Computed values

compound	space group	case	method	result
Na2LiPd3	P63/mmc	-	DFT-r2SCAN	density 5.91 g/cm³; energy above competing phases -22 meV/atom; cohesive energy 2.92 eV/atom; states at Fermi level 0.25 per eV per atom
RaCa2Cl6	P-31m	-	r2SCAN+rVV10	density 2.98 g/cm³; energy above competing phases 47 meV/atom; cohesive energy 4.37 eV/atom
V4GaC3	P63/mmc	-	DFT-r2SCAN	density 6.22 g/cm³; energy above competing phases -3 meV/atom; cohesive energy 6.15 eV/atom; states at Fermi level 0.36 per eV per atom
Zr3Bi	I-4	-	DFT-PBE	density 8.26 g/cm³; energy above competing phases -7 meV/atom; cohesive energy 5.54 eV/atom; states at Fermi level 0.75 per eV per atom
BaRh2Sb2	I4/mmm	no spin	DFT-r2SCAN	density 7.80 g/cm³; cohesive energy 4.37 eV/atom; states at Fermi level 0.75 per eV per atom
Tl2TeCl6	Fm-3m	-	r2SCAN+rVV10	density 4.97 g/cm³; cohesive energy 2.71 eV/atom
SiHS	P21/c	-	DFT-r2SCAN	density 1.78 g/cm³; energy above competing phases 28 meV/atom; cohesive energy 3.69 eV/atom
BeB2C2	I-42d	-	DFT-PBE	density 2.88 g/cm³; energy above competing phases 149 meV/atom; cohesive energy 6.36 eV/atom